Calculated properties

| formula | symmetry | functional | calculated band gap [eV] |
|---|---|---|---|
| TiTaCu2 | P-6m2 | PBEsol | 0.00 |